With DFT-PBEsol, we obtain for Sn2CN4 (Aea2) (+2.4% uniaxial deformation along [001], cell otherwise fixed) a calculated smallest direct gap of 1.635 eV.